Calculated properties

According to r2SCAN+rVV10, single Sb atom on freestanding graphene with a V3 defect (relaxed adsorption geometry) (remark: the spin state depends on the k-mesh) has a Hirshfeld spin moment of Sb of 0.02 Bohr magnetons and a net spin moment of 1 Bohr magnetons.
According to r2SCAN+rVV10, centrosymmetric orthorhombic (Pbcn) HfO2 with Y dopants on 6.25% and Nb dopants on 6.25% of the metal sites (stress-free, Hf28Y2Nb2O64 SQS supercell, one configuration) has an average Bader charge of Y of 2.26 e, an average Bader charge of Hf of 2.74 e, an average Bader charge of Nb of 2.90 e and an average Bader charge of O of -1.36 e.
According to ωB97M-V//r2SCAN+rVV10, the reaction Mg* + F* + HCl(g) → MgCl* + HF(g) at a top Mg atom (originally bonded to 5 F) on (110) facet of MgF2 (surface unit cell of 1.58 nm²) (remark: not checked against measurements; a state may be metastable) has an energy change on ligand uptake of 0.82 eV.
According to DFT (PBEsol), an ordered alloy with Be substituting for 1 of 16 Si atoms in Si (No. 227) (charge-neutral Si15Be cell with F-43m symmetry, under [111] uniaxial tensile stress, remaining stresses zero) has a true stress at 15% tensile strain of 17.8 GPa, a true stress at 17.5% tensile strain of 19.8 GPa, a true stress at 20% tensile strain of 20.6 GPa, a true stress at 22.5% tensile strain of 21.0 GPa and a true stress at 25% tensile strain of 20.5 GPa.
According to DFT-LDA, a monolayer of GeSe isostructural with SnS (under -4% biaxial strain, relaxed from a polar initial structure) (remark: not checked against measurements) has an armchair-direction 2D stress (positive in tension) of -3.65 N/m and a 2D stress in the zigzag direction (tensile positive) of -4.60 N/m.
According to HSE06 hybrid DFT, a vacancy of O next to a vacancy of Ti in rutile TiO2 (P42/mnm) (charge -1, spin 1/2, about C1 symmetry, nucleus: Ti with 6 O at 1.75 to 2.14 Å, 1.98 Å from the atom with the most spin) (remark: this charge is never the stable one) has an isotropic part of the ⁴⁷Ti hyperfine tensor of 4.40 MHz, a ⁴⁷Ti anisotropic hyperfine coupling b (A∥ = a + 2b) of 0.23 MHz, an e²qQ/h of ⁴⁷Ti of 24.1 MHz, a η of 0.84, a site spin magnetisation (Voronoi-cell integration) of -0.024 electrons and a N_s↑ − N_s↓ in the atom's PAW sphere of -0.002 electrons.
At the harmonic transition-state theory on RPBE//rev-vdW-DF2 level, the elementary step cyclo[CH2CH2CH2CH2CH2]* → cyclo[CH2CH2CH2CH2CH]* + H* on the Hf/N-terminated HfN(100) surface (remark: the program warned about an electronic state) shows a log10 of the reverse rate constant in s⁻¹ at 300 °C, per site at unit coverages of -0.7 and a log10 γ at 300 °C, γ = reaction probability per gas-surface collision of -17.2.
According to optB88-vdW//rev-vdW-DF2, the (101) surface plane of Al3 Zr1 (No. 139) (outer planes as cut: Al/Al/Al/Al at depths of 0.0/0.5/1.0/1.5 Å, number 2 by rising energy of 2 such terminations, which differ deeper down, axes: 4.0 × 4.0 × 17.3 Å) (remark: not checked against measurements) has an E_surf (at mid-range chemical potentials) of 1.64 J m⁻².
According to r2SCAN meta-GGA, a near-interface hydrogen interstitial in SiO2/Si(001) model 2 (1.9 Å into the Si from interface 2, bonded to 2 Si at charge +1, bonded to 1 Si at charge -1) (remark: one site in one model; the same calculation in HSE06 missed its lab check) has an effective Hubbard correlation energy U of the defect at charge 0 of 0.26 eV.
According to scalar-relativistic Hartree-Fock, an isolated pair of neutral He and Ge atoms (lowest electronic state found, head-on collision, by centre-of-mass energy) (remark: not checked against measurements) has a classical turning point at 1000 eV of 0.2292 angstrom and a classical turning point at 3000 eV of 0.1299 angstrom.
At the optB88-vdW//rev-vdW-DF2 level, CH3C(O)CHCC surface species on a CoSi2(111) slab with silicon termination (remark: the same calculation in rev-vdW-DF2 missed its lab check; the surface itself rearranges) shows an energy of formation from CH4(g), H2O(g) and H2(g) of 5.55 eV.
According to DD-RSH-CAM, a Zn-for-Si substitution (ZnSi) in N2 O1 Si2 (No. 36) has a zero-phonon line for electron capture in charge state -1 of 5.10 eV, an E_rel (e⁻ capture at q = -1) of 1.20 eV, an average phonon energy ⟨ħω⟩ for electron trapping at a defect of charge -1 of 98 meV, a lower limit of the Huang-Rhys parameter for electron capture at q = -1 of 12.2, a classical barrier for nonradiative electron capture in the -1 charge state of 3.16 eV and a luminescence peak if a centre of charge -1 captures an electron radiatively of 3.90 eV.
According to transition-state theory on HSE06-D3(BJ)//r2SCAN+rVV10 with a CCSD(T) cluster correction, the etch step (*O)3Si(OH) + HCl(g) → (*O)3SiCl + H2O(g) (HCl replacing OH) on amorphous SiO2 with 1.4 free OH per nm² (at the Si that starts bonded to O at 1.62, O at 1.64, O at 1.64 and O at 1.66 Å, whose 1.62 Å bond breaks, 1.45 nm² cell) (remark: r2SCAN+rVV10 missed its lab check on barriers; one patch of a glass that a learned potential made; one site of one small amorphous model; other bonds change too; the surface is metastable, as it has a lower form) has a log₁₀ of the barrier-crossing rate (s⁻¹ per free site) from the gas phase at 25 °C and 1 Torr of -16.5, a log₁₀ of the barrier-crossing rate (s⁻¹ per free site) from the gas phase at 250 °C and 1 Torr of -8.6, a log₁₀ of the barrier-crossing rate (s⁻¹ per free site) from the gas phase at 600 °C and 1 Torr of -4.3, a log₁₀[k(25 °C)/s⁻¹] for reaction from the adsorbed complex of -12.2, a log₁₀[k(250 °C)/s⁻¹] for reaction from the adsorbed complex of -2.0 and a log₁₀[k(600 °C)/s⁻¹] for reaction from the adsorbed complex of 3.5.
At the r2SCAN+rVV10//rev-vdW-DF2 level, an adlayer of NH3 on Si-terminated NbSi2(10-12) (1.53 nm² cell) (remark: not checked against measurements) shows a ΔE_ads per adsorbate (mean, 0.7 nm^-2, negative = exothermic) of -0.98 eV.
According to CCSD(T)//ωB97X-D3(BJ), dissociative electron attachment to gas-phase CH2FCF2 yielding C2HF3⁻ + H (parent molecule: 1,1,2-trifluoroethyl radical) (remark: not checked against measurements) has a minimum energy thermochemically required for the reaction at 0 K of 2.46 eV.
According to B2GP-PLYP-D3(BJ)//ωB97X-D3(BJ), the gas-phase dissociation SiF(NMe2) → SiF + NMe2 (remark: not checked against measurements) has a BDE at 0 K of 4.18 eV.
At the r2SCAN+rVV10 on r2SCAN geometries level, an extra Cu atom in amorphous Y2Si2O7 (charge 0, mean over cells) (remark: not checked against measurements; a learned potential made the glass; charge or spin leaves the guest in some cells; a saddle is unconfirmed) shows an effective migration barrier over 10 Å, measured from the lowest site of 1.42 eV.
According to ωB97M-V without VV10//ωB97X-D3(BJ), gaseous SiH3(hmds) (name: (bis(trimethylsilyl)amino)silane) has a μ of 0.96 D.
At the r2SCAN meta-GGA level, a vacancy–H defect pair (V_O–H_i) in α-Al2O3 (No. 167) (charge +1, C2 symmetry, local vibrational mode: the highest of 3) (remark: the H fills the vacancy) shows a deuterium isotopic shift Δν in the harmonic approximation (D substituted for the defect H) of -335.2 cm^-1 and a harmonic isotopic frequency ratio ω_H/ω_D (D substituted for the H atom of the defect) of 1.361.
At the r2SCAN meta-GGA level, fluorine at the coincidence-lattice interface of rhodium (111) with the oxygen-terminated (0001) face of α-quartz SiO2 (areal solute density 1/0.81 nm⁻², commensurate 13:4 surface cells, θ = 13.9°, ε(SiO2) = -1.5%, -1.5%) (remark: not checked against measurements; an idealized interface, with no sites tried inside the SiO2; a lower, rearranged form isn't counted) shows a segregation energy at the most stable site, relative to a substitutional site in bulk Rh (negative = favorable segregation) of -2.93 eV.
According to HSE06 on r2SCAN geometries, an O atom (bonded to 2 In, 1 Ga and 1 Zn; 2.94 Å from the defect) at an O vacancy holding two H (charge +2; as one H on metal and a hydroxyl; the missing O was bonded to 1 In and 2 Ga; nearest metals Ga at 1.9 Å, Ga at 2.1 Å, In at 2.3 Å, Zn at 2.9 Å and Zn at 3.1 Å) in InGaZnO4 with an amorphous structure (remark: such values missed their lab check; a learned potential made the glass; includes a lasting rearrangement of the glass) has a ¹⁷O QCC (C_Q) of -1.56 MHz.
According to r2SCAN meta-GGA, Ag in an interstitial position (Ag_i) in baddeleyite-type HfO2 (q = +1) (remark: such values missed their lab check, which had only other elements; the frozen core may make Hf's shifts 10 to 20% too large) has an initial-state Hf 4f core-level binding-energy shift relative to the perfect crystal (single atom 2.6 Å from the defect center, lower value of the 2 inequivalent sites at that distance) of 0.29 eV, a Hf 4f BE(defective) − BE(pristine), initial state only, single atom, higher-valued of 2 kinds of site at 2.6 Å from the defect centre of 0.39 eV, a Hf 4f binding energy shift relative to defect-free bulk in the initial-state approximation (single atom 2.8 Å from the defect centre) of 0.29 eV, a Hf 4f binding energy shift relative to defect-free bulk in the initial-state approximation (single atom 2.9 Å from the defect centre) of 0.34 eV, a Hf 4f binding energy shift relative to defect-free bulk in the initial-state approximation (single atom 3.1 Å from the defect centre) of 0.23 eV and a Hf 4f binding energy shift relative to defect-free bulk in the initial-state approximation (single atom 3.2 Å from the defect centre) of 0.37 eV.
At the LC-ωPBE-D3(BJ)/SMD//B3LYP-D4 with no outer waters level, the aqueous conversion of [Zn(C6H5O3)(H2O)4]⁺ (octahedral, singlet, ligand bound by 1 carbonyl O and 1 phenolic O) to [Zn(C6H5O3)(H2O)3]⁺ (trigonal bipyramidal, singlet, ligand bound by 1 carbonyl O and 1 phenolic O) (balanced by liquid water; ligand, in any protonation state: maltolate) (remark: not checked against measurements) shows a ΔG⦵ at 25 °C of -4.2 kJ/mol.
According to HSE06 hybrid DFT, a F-for-O substitution (FO) in hexagonal La2O3 (No. 164) (charge 0, spin 1/2, on the O site with 6 La at a mean 2.73 Å, about C3v symmetry, nucleus: F with 6 La at 2.79 to 2.84 Å and 6 O at 3.08 to 3.11 Å, part of the defect, 5.04 Å from the atom with the most spin) (remark: this charge is never the stable one; the defect's images may have set the spin's place; in a test radical the isotropic part was over 25% off the all-electron value) has a Fermi contact hyperfine constant for ¹⁹F of 0.52 MHz and an anisotropic ¹⁹F hyperfine constant b (A∥ = a + 2b) of 3.73 MHz.